| Crystal | Space group | Theory | Result |
|---|---|---|---|
| Ag2CuSb | P4/mmm, tetragonal | r2SCAN meta-GGA | interband ε2 (0.5 eV) 48; interband ε2 (0.75 eV) 11; interband ε2 (1 eV) 4.9; interband ε2 (1.25 eV) 4.3; interband ε2 (1.5 eV) 6.7; interband ε2 (2 eV) 16 |
| La2RhCu | Amm2, orthorhombic | r2SCAN meta-GGA | interband ε2 (0.5 eV) 68; interband ε2 (0.75 eV) 44; interband ε2 (1 eV) 23; interband ε2 (1.25 eV) 16; interband ε2 (1.5 eV) 20; interband ε2 (2 eV) 19 |
| RuB | P63/mmc | r2SCAN meta-GGA | interband ε2 (3 eV) 17; interband ε2 (5 eV) 12 |
| Sr2MgAu4Zn3 | P-4m2 | r2SCAN meta-GGA | interband ε2 (3 eV) 4.4; interband ε2 (5 eV) 4.7 |
| La3Ni4P4 | Immm, orthorhombic | r2SCAN meta-GGA | interband ε2 (3 eV) 10; interband ε2 (5 eV) 8.0 |
| TiAuGaAl | Pmmm, orthorhombic | r2SCAN meta-GGA | interband ε2 (3 eV) 13; interband ε2 (5 eV) 12 |
| YRhGa5 | P4/mmm, tetragonal | r2SCAN meta-GGA | interband ε2 (3 eV) 18; interband ε2 (5 eV) 9.3 |
| Mn2CoB2 | P4/mbm, tetragonal | r2SCAN meta-GGA | interband ε2 (3 eV) 17; interband ε2 (5 eV) 7.9 |
| 1T-tantalum disulphide | - | r2SCAN+rVV10 | interband ε2 (0.5 eV) 0.18; interband ε2 (0.75 eV) 1.1; interband ε2 (1 eV) 3.7; interband ε2 (1.25 eV) 9.7; interband ε2 (1.5 eV) 9.4; interband ε2 (2 eV) 7.4 |
| Pd2ZrGa | Fm-3m | r2SCAN meta-GGA | interband ε2 (0.5 eV) 43; interband ε2 (0.75 eV) 44; interband ε2 (1 eV) 41; interband ε2 (1.25 eV) 21; interband ε2 (1.5 eV) 13; interband ε2 (2 eV) 9.6 |
| Nb3SnB2 | P63/mmc, hexagonal | r2SCAN meta-GGA | interband ε2 (3 eV) 18; interband ε2 (5 eV) 15 |
| ZrCuZn2 | Cmcm | r2SCAN meta-GGA | interband ε2 (0.5 eV) 43; interband ε2 (0.75 eV) 34; interband ε2 (1 eV) 34; interband ε2 (1.25 eV) 32; interband ε2 (1.5 eV) 27; interband ε2 (2 eV) 23 |
| HfTaN | P3m1 | r2SCAN meta-GGA | interband ε2 (0.5 eV) 32; interband ε2 (0.75 eV) 36; interband ε2 (1 eV) 38; interband ε2 (1.25 eV) 31; interband ε2 (1.5 eV) 27; interband ε2 (2 eV) 19 |
| 312 MAX phase Zr3SnC2 | - | r2SCAN meta-GGA | interband ε2 (3 eV) 14; interband ε2 (5 eV) 10 |
| Ni2Cu3In | P6/mmm | r2SCAN meta-GGA | interband ε2 (3 eV) 11; interband ε2 (5 eV) 8.5 |
| Sr2CuAuSb2 | P-6m2, hexagonal | r2SCAN+rVV10 | interband ε2 (0.5 eV) 6.1; interband ε2 (0.75 eV) 3.8; interband ε2 (1 eV) 4.0; interband ε2 (1.25 eV) 4.1; interband ε2 (1.5 eV) 4.5; interband ε2 (2 eV) 23 |